Crystal, System, Theory, Remark, d_min(O_ads-Ir_surf) [Å]
H2O2 adsorption complex on clean Ir(111), "molecular adsorption, coverage 0.98 nm⁻²", vdW-DF2, "at best metastable, as a reacted form is lower in r2SCAN+rVV10", 2.33